First-principles data

zinc-blende gallium(III) arsenide, copper incorporated on the gallium sublattice (CuGa), net spin 2 μB at charge 0 and 1 μB at charge -1; HISS; ΔQ (0/-1): 1.88 amu^½ Å; largest shift in atomic position between the relaxed 0 and -1 charge states: 0.07 Å
Ni2Al3 in P-3m1, interstitial Br, Br takes a site of Ni and pushes that atom out, under 1 bar each of HBr and H2, if no compound forms; PBEsol on rescaled r²SCAN geometries (remark: not checked against measurements; the lowest interstitial has a host atom off its site, which may take a high barrier to reach); log10 of the equilibrium concentration of dissolved Br in atoms per host atom at 100 °C: -50.7; log10 of the equilibrium concentration of dissolved Br in atoms per host atom at 400 °C: -30.1; log10 of the equilibrium concentration of dissolved Br in atoms per host atom at 800 °C: -20.5